Computed values

| formula | symmetry | functional | energy of formation [eV/atom] |
|---|---|---|---|
| Mg2N2Zn | I4/mmm, No. 139 | HSE06 | -0.46 |